DFT results

α-cristobalite SiO2(101) terminated by 4.9 non-geminal single silanol groups per nm², reaction O-Hf(NEt2)3* + H2O + H2O → O-Hf(NEt2)2(OH)* + HNEt2 + H2O (co-reactant's ligand exchange; following O-H* + Hf(NEt2)4 → O-Hf(NEt2)3* + HNEt2; the grafted Hf is bonded to one O and one OH of the surface), 1.63 nm² simulation cell by r2SCAN+rVV10 (remark: not checked against measurements) → co-adsorption energy of both molecules before reaction (negative if bound) -1.16 eV, reaction energy (from the separated reactants to the separated products, at the best site found) -0.59 eV
amorphous Si3N4 with 4.3 NH2 and 4.3 NH per nm², etch step (*N)3Si(NH2) + HF(g) + HF(g) → (*N)2SiF(NH2) + *NH + HF(g) (HF breaking the Si-N back bond, with a second HF as the proton's relay), initial Si site coordination: 4 N at 1.73/1.73/1.79/1.79 Å, A_cell = 1.16 nm² by HSE06-D3(BJ)//r2SCAN+rVV10 (remark: not checked against measurements; one patch of a glass that a learned potential made; one site of one small amorphous model; the surface is metastable, as it has a lower form) → co-adsorption energy of both molecules before reaction (negative if bound) -1.67 eV, reaction energy (from the separated reactants to the separated products, at the best site found) -1.99 eV